Computed values

According to a collision-limit estimate on PBE0-D3(BJ), the gas-phase reaction BMe2(NEtMe) → BMe(NEtMe) + Me (remark: not checked against measurements) has a log₁₀ of the upper-bound high-pressure-limit rate coefficient in s⁻¹ at 200 °C of -26.6, a log₁₀ of the upper-bound high-pressure-limit rate coefficient in s⁻¹ at 300 °C of -18.7 and a log₁₀ of the upper-bound high-pressure-limit rate coefficient in s⁻¹ at 400 °C of -13.1.
According to a collision-limit estimate on r2SCAN-D4//PBE0-D3(BJ), the gas-phase reaction MnI → Mn + I (remark: not checked against measurements) has a log₁₀ of the upper-bound high-pressure-limit rate coefficient in s⁻¹ at 200 °C of -15.7, a log₁₀ of the upper-bound high-pressure-limit rate coefficient in s⁻¹ at 300 °C of -10.5 and a log₁₀ of the upper-bound high-pressure-limit rate coefficient in s⁻¹ at 400 °C of -6.9.
According to a collision-limit estimate on CCSD(T)//PBE0-D3(BJ), the gas-phase reaction [ScF3]2 → 2 ScF3 (remark: not checked against measurements) has a log₁₀ of the upper-bound high-pressure-limit rate coefficient in s⁻¹ at 200 °C of -10.7, a log₁₀ of the upper-bound high-pressure-limit rate coefficient in s⁻¹ at 300 °C of -5.6 and a log₁₀ of the upper-bound high-pressure-limit rate coefficient in s⁻¹ at 400 °C of -2.1.
According to a collision-limit estimate on PBE0-D3(BJ), the gas-phase reaction ZnMe(OiPr) → ZnMe + OiPr (remark: not checked against measurements) has a log₁₀ of the upper-bound high-pressure-limit rate coefficient in s⁻¹ at 200 °C of -20.5, a log₁₀ of the upper-bound high-pressure-limit rate coefficient in s⁻¹ at 300 °C of -13.7 and a log₁₀ of the upper-bound high-pressure-limit rate coefficient in s⁻¹ at 400 °C of -8.9.
At the a collision-limit estimate on CCSD(T)//PBE0-D3(BJ) level, the gas-phase reaction HfCl3(OiPr) → HfCl3 + OiPr (remark: not checked against measurements) shows a log₁₀ of the upper-bound high-pressure-limit rate coefficient in s⁻¹ at 200 °C of -40.9, a log₁₀ of the upper-bound high-pressure-limit rate coefficient in s⁻¹ at 300 °C of -30.5 and a log₁₀ of the upper-bound high-pressure-limit rate coefficient in s⁻¹ at 400 °C of -23.2.
According to a collision-limit estimate on r2SCAN-D4//PBE0-D3(BJ), the gas-phase reaction Zr(NMe2)3(NiPr2) → Zr(NMe2)3 + NiPr2 (remark: not checked against measurements) has a log₁₀ of the upper-bound high-pressure-limit rate coefficient in s⁻¹ at 200 °C of -17.2, a log₁₀ of the upper-bound high-pressure-limit rate coefficient in s⁻¹ at 300 °C of -10.7 and a log₁₀ of the upper-bound high-pressure-limit rate coefficient in s⁻¹ at 400 °C of -6.1.
At the a collision-limit estimate on r2SCAN-D4//PBE0-D3(BJ) level, the gas-phase reaction AsMe2(NH2) → AsMe2 + NH2 (remark: not checked against measurements) shows a log₁₀ of the upper-bound high-pressure-limit rate coefficient in s⁻¹ at 200 °C of -11.6, a log₁₀ of the upper-bound high-pressure-limit rate coefficient in s⁻¹ at 300 °C of -6.5 and a log₁₀ of the upper-bound high-pressure-limit rate coefficient in s⁻¹ at 400 °C of -2.9.
According to a collision-limit estimate on ωB97M-V//PBE0-D3(BJ), the gas-phase reaction SnCl3(OtBu) → SnCl2(OtBu) + Cl (remark: not checked against measurements) has a log₁₀ of the upper-bound high-pressure-limit rate coefficient in s⁻¹ at 200 °C of -22.0, a log₁₀ of the upper-bound high-pressure-limit rate coefficient in s⁻¹ at 300 °C of -15.2 and a log₁₀ of the upper-bound high-pressure-limit rate coefficient in s⁻¹ at 400 °C of -10.4.
At the a collision-limit estimate on r2SCAN-D4//PBE0-D3(BJ) level, the gas-phase reaction [Sn(OEt)4]2 → 2 Sn(OEt)4 (remark: not checked against measurements) shows a log₁₀ of the upper-bound high-pressure-limit rate coefficient in s⁻¹ at 200 °C of 5.0, a log₁₀ of the upper-bound high-pressure-limit rate coefficient in s⁻¹ at 300 °C of 7.8 and a log₁₀ of the upper-bound high-pressure-limit rate coefficient in s⁻¹ at 400 °C of 9.7.
According to a collision-limit estimate on r2SCAN-D4//PBE0-D3(BJ), the gas-phase reaction LiCp → Li + Cp (remark: not checked against measurements) has a log₁₀ of the upper-bound high-pressure-limit rate coefficient in s⁻¹ at 200 °C of -19.8, a log₁₀ of the upper-bound high-pressure-limit rate coefficient in s⁻¹ at 300 °C of -13.2 and a log₁₀ of the upper-bound high-pressure-limit rate coefficient in s⁻¹ at 400 °C of -8.6.
At the a collision-limit estimate on r2SCAN-D4//PBE0-D3(BJ) level, the gas-phase reaction Mo(nPr)F5 → MoF5 + nPr (remark: not checked against measurements) shows a log₁₀ of the upper-bound high-pressure-limit rate coefficient in s⁻¹ at 200 °C of 7.0, a log₁₀ of the upper-bound high-pressure-limit rate coefficient in s⁻¹ at 300 °C of 9.3 and a log₁₀ of the upper-bound high-pressure-limit rate coefficient in s⁻¹ at 400 °C of 11.0.
At the a collision-limit estimate on ωB97M(2)//PBE0-D3(BJ) level, the gas-phase reaction AlMe2Cl(NCMe) → AlMe2Cl + MeCN (NCMe: acetonitrile) (remark: not checked against measurements) shows a log₁₀ of the upper-bound high-pressure-limit rate coefficient in s⁻¹ at 200 °C of 8.6, a log₁₀ of the upper-bound high-pressure-limit rate coefficient in s⁻¹ at 300 °C of 10.1 and a log₁₀ of the upper-bound high-pressure-limit rate coefficient in s⁻¹ at 400 °C of 11.2.
At the a collision-limit estimate on PBE0-D3(BJ) level, the gas-phase reaction Fe(CO)4(py) → Fe(CO)3(py) + CO (py: pyridine) (remark: not checked against measurements; a ground state's spin is unsure) shows a log₁₀ of the upper-bound high-pressure-limit rate coefficient in s⁻¹ at 200 °C of 7.5, a log₁₀ of the upper-bound high-pressure-limit rate coefficient in s⁻¹ at 300 °C of 9.6 and a log₁₀ of the upper-bound high-pressure-limit rate coefficient in s⁻¹ at 400 °C of 11.1.
According to a collision-limit estimate on r2SCAN-D4//PBE0-D3(BJ), the gas-phase reaction CrO2Br2 → CrO2Br + Br (remark: not checked against measurements) has a log₁₀ of the upper-bound high-pressure-limit rate coefficient in s⁻¹ at 200 °C of -13.0, a log₁₀ of the upper-bound high-pressure-limit rate coefficient in s⁻¹ at 300 °C of -7.8 and a log₁₀ of the upper-bound high-pressure-limit rate coefficient in s⁻¹ at 400 °C of -4.1.
At the a collision-limit estimate on ωB97M-V//PBE0-D3(BJ) level, the gas-phase reaction BMe(OH)2 → B(OH)2 + Me (remark: not checked against measurements) shows a log₁₀ of the upper-bound high-pressure-limit rate coefficient in s⁻¹ at 200 °C of -31.4, a log₁₀ of the upper-bound high-pressure-limit rate coefficient in s⁻¹ at 300 °C of -22.7 and a log₁₀ of the upper-bound high-pressure-limit rate coefficient in s⁻¹ at 400 °C of -16.7.
According to a collision-limit estimate on ωB97M(2)//PBE0-D3(BJ), the gas-phase reaction TiMeCl3 → TiCl3 + Me (remark: not checked against measurements) has a log₁₀ of the upper-bound high-pressure-limit rate coefficient in s⁻¹ at 200 °C of -6.7, a log₁₀ of the upper-bound high-pressure-limit rate coefficient in s⁻¹ at 300 °C of -2.5 and a log₁₀ of the upper-bound high-pressure-limit rate coefficient in s⁻¹ at 400 °C of 0.5.
According to a collision-limit estimate on ωB97M-V//PBE0-D3(BJ), the gas-phase reaction Rh(acac)(cod) → Rh(acac) + cod (acac: acetylacetonato, cod: 1,5-cyclooctadiene) (remark: not checked against measurements; unsure, as CCSD(T) disagrees; spin-contaminated; a ground state's spin is unsure) has a log₁₀ of the upper-bound high-pressure-limit rate coefficient in s⁻¹ at 200 °C of -17.6, a log₁₀ of the upper-bound high-pressure-limit rate coefficient in s⁻¹ at 300 °C of -10.9 and a log₁₀ of the upper-bound high-pressure-limit rate coefficient in s⁻¹ at 400 °C of -6.2.
According to a collision-limit estimate on ωB97M(2)//PBE0-D3(BJ), the gas-phase reaction FeF → Fe + F (remark: not checked against measurements; a ground state's spin is unsure) has a log₁₀ of the upper-bound high-pressure-limit rate coefficient in s⁻¹ at 200 °C of -35.3, a log₁₀ of the upper-bound high-pressure-limit rate coefficient in s⁻¹ at 300 °C of -26.5 and a log₁₀ of the upper-bound high-pressure-limit rate coefficient in s⁻¹ at 400 °C of -20.3.
At the a collision-limit estimate on CCSD(T)//PBE0-D3(BJ) level, the gas-phase reaction Sc(tBu)3 → Sc(tBu)2 + tBu (remark: not checked against measurements) shows a log₁₀ of the upper-bound high-pressure-limit rate coefficient in s⁻¹ at 200 °C of -9.0, a log₁₀ of the upper-bound high-pressure-limit rate coefficient in s⁻¹ at 300 °C of -3.9 and a log₁₀ of the upper-bound high-pressure-limit rate coefficient in s⁻¹ at 400 °C of -0.3.
According to a collision-limit estimate on ωB97M(2)//PBE0-D3(BJ), the gas-phase reaction Mg(nacnac)2 → Mg(nacnac) + nacnac (nacnac: N,N'-dimethyl-2,4-pentanediiminato) (remark: not checked against measurements) has a log₁₀ of the upper-bound high-pressure-limit rate coefficient in s⁻¹ at 200 °C of -29.3, a log₁₀ of the upper-bound high-pressure-limit rate coefficient in s⁻¹ at 300 °C of -20.5 and a log₁₀ of the upper-bound high-pressure-limit rate coefficient in s⁻¹ at 400 °C of -14.3.
According to a collision-limit estimate on r2SCAN-D4//PBE0-D3(BJ), the gas-phase reaction Ni(nacnac)2 → Ni(nacnac) + nacnac (nacnac: N,N'-dimethyl-2,4-pentanediiminato) (remark: not checked against measurements) has a log₁₀ of the upper-bound high-pressure-limit rate coefficient in s⁻¹ at 200 °C of -19.4, a log₁₀ of the upper-bound high-pressure-limit rate coefficient in s⁻¹ at 300 °C of -12.4 and a log₁₀ of the upper-bound high-pressure-limit rate coefficient in s⁻¹ at 400 °C of -7.4.
At the a collision-limit estimate on ωB97M-V//PBE0-D3(BJ) level, the gas-phase reaction Cr(C6H6)(CO)3 → Cr(C6H6)(CO)2 + CO (remark: not checked against measurements; unsure, as CCSD(T) disagrees; a ground state's spin is unsure) shows a log₁₀ of the upper-bound high-pressure-limit rate coefficient in s⁻¹ at 200 °C of 0.2, a log₁₀ of the upper-bound high-pressure-limit rate coefficient in s⁻¹ at 300 °C of 3.5 and a log₁₀ of the upper-bound high-pressure-limit rate coefficient in s⁻¹ at 400 °C of 5.8.
According to a collision-limit estimate on PBE0-D3(BJ), the gas-phase reaction BiMe2(OH) → BiMe2 + OH (remark: not checked against measurements) has a log₁₀ of the upper-bound high-pressure-limit rate coefficient in s⁻¹ at 200 °C of -15.2, a log₁₀ of the upper-bound high-pressure-limit rate coefficient in s⁻¹ at 300 °C of -9.5 and a log₁₀ of the upper-bound high-pressure-limit rate coefficient in s⁻¹ at 400 °C of -5.6.
At the a collision-limit estimate on r2SCAN-D4//PBE0-D3(BJ) level, the gas-phase reaction [BH2(NH2)]2 → 2 BH2(NH2) (remark: not checked against measurements; at the collision or kT/h limit) shows a log₁₀ of the upper-bound high-pressure-limit rate coefficient in s⁻¹ at 400 °C of 13.1.